Compound  Symmetry  Theory  Atomic volume [Å3/atom]
Sc3Ir2Ga  P4/mmm  DFT-LDA  16.4